PtGeTe(001) surface [P2₁3] (t_film = 15.6 Å) was studied in DFT-PBEsol, where its surface energy equals 0.9 J/m².